DFT results

With PBEsol, we obtain for GeSi8C (space group R3m) (constrained to the SnSi8C lattice) a bulk modulus B of 79 GPa.
Calculations on In4GeS3 (space group I4/mmm) (at 2 GPa) with PBEsol yield an atomic volume of 21.1 Å³ per atom.
Calculations on Nb2PbLi2O7 (space group I4/mmm) with B3LYP yield a theoretical smallest direct gap of 3.977 eV.
Calculations on Ga2TeS (space group P4/mmm) (at 3 GPa) with PET-OMAD-S (machine-learned potential) yield an atomic volume of 20.3 Å³ per atom.
Calculations on Cu4Au5Pd (space group Cmmm) with vdW-DF3-opt2 yield a theoretical electronic band gap of 0.00 eV.
With RPA@r2SCAN, we obtain for MgTaRuCu (space group P4/nmm) a total energy with respect to the F-43m-ordered phase of -117.4 meV per atom.
Calculations on α-cristobalite SiO2 (under +4.5% shear between [001] and [100]) with mBEEF yield a hole effective mass (harmonic mean over directions) of 2.099 m0, a strain energy of 7.215 meV per atom and a shear stress of 3.229 GPa.
Calculations on AuCs3Ge4 (space group Pmmn) (-1% uniaxial strain parallel to [010]) with r2SCAN yield an electron effective mass m* of 0.68 m0.
Calculations on Ge4SiC (space group P3m1) with WC (remark: doubtful: it includes the strain energy of another functional's geometry) yield an enthalpy of formation of 0.43 eV/atom.
With PBEsol, we obtain for RuTi15 (space group Pm-3m) a mean density of states in a window of roughly ±0.4 eV centred on EF of 1.766 states/eV per atom.
With evGW0@PBEsol, we obtain for NaF5 (space group I41/amd) a theoretical smallest direct gap of 2.191 eV and a median energy of optical transitions of 2.553 eV.
With PET-OMat-S (machine-learned potential), we obtain for Heusler Co2MnSi (space group Fm-3m) ((001)-plane biaxial strain: +2.4%, cell clamped out of plane) a strain energy of 17.34 meV per atom and an average of the two in-plane principal stresses (tension taken as positive) of 9.785 GPa.